Calculated properties

Within r²SCAN, BaSrNi4Ge2 (space group P-6m2) is found to have a Ba 5p PDOS per atom integrated over occupied states of 6.0, an occupied Ba 5p band center relative to the Fermi level of -13.99 eV, a Ni 3d PDOS per atom integrated over occupied states of 9.0, an occupied Ni 3d band center relative to the Fermi level of -1.84 eV, a Ge 4s PDOS per atom integrated over occupied states of 1.5 and an occupied Ge 4s band center relative to the Fermi level of -9.36 eV.